Relaxed structures from a DFT study of the gas-phase protolysis MoH(CH3O)Cp2 + CH3OH → Mo(CH3O)2Cp2 + H2

They can include metastable forms and fragments. Learned potentials proposed many of the starting structures.

A free molecule (12 C, 16 H, 1 Mo and 2 O atoms, singlet), relaxed in ωB97X-D3(BJ):
31
pbc="F F F"
Mo -0.12 0.1 0.283
C 0.21 -1.374 -2.278
H 0.441 -2.36 -1.823
H 0.697 -1.354 -3.273
H -0.887 -1.358 -2.448
O 0.668 -0.302 -1.521
C 2.244 1.688 -0.806
H 1.792 1.905 -1.792
H 2.896 2.539 -0.529
H 2.885 0.795 -0.946
O 1.296 1.526 0.21
C -2.295 0.003 -0.462
H -2.768 -0.903 -0.836
C -1.687 1.025 -1.242
H -1.475 0.966 -2.308
C -1.261 2.06 -0.392
H -0.662 2.914 -0.697
C -1.59 1.722 0.949
H -1.414 2.338 1.829
C -2.266 0.461 0.895
H -2.752 -0.026 1.734
C -0.505 -1.298 2.013
H -1.469 -1.42 2.496
C 0.533 -0.403 2.437
H 0.484 0.323 3.247
C 1.669 -0.695 1.642
H 2.601 -0.135 1.646
C 1.334 -1.703 0.72
H 1.98 -2.053 -0.083
C -0.024 -2.089 0.922
H -0.553 -2.891 0.413

The reactants' complex (12 C, 18 H, 1 Mo and 2 O atoms, singlet), relaxed in ωB97X-D3(BJ):
33
pbc="F F F"
Mo -0.529 0.452 -0.139
C -0.39 -2.522 0.253
H -0.859 -2.425 1.253
H 0.262 -3.416 0.277
H -1.211 -2.727 -0.465
O 0.363 -1.403 -0.107
C -1.567 1.626 1.443
H -2.526 2.115 1.29
C -1.381 0.308 1.991
H -2.161 -0.384 2.304
C 0.015 0.122 2.13
H 0.511 -0.793 2.451
C 0.696 1.263 1.651
H 1.778 1.374 1.624
C -0.283 2.217 1.223
H -0.081 3.222 0.858
C -2.261 -0.219 -1.493
H -3.034 -0.929 -1.208
C -2.279 1.207 -1.295
H -3.094 1.768 -0.845
C -1.097 1.768 -1.869
H -0.833 2.822 -1.924
C -0.354 0.685 -2.44
H 0.598 0.763 -2.961
C -1.078 -0.508 -2.217
H -0.717 -1.505 -2.462
H 1.032 0.787 -0.584
C 3.739 -0.863 0.098
H 4.708 -0.74 0.608
H 3.857 -1.657 -0.665
H 3.508 0.082 -0.433
O 2.765 -1.186 1.062
H 1.904 -1.305 0.591
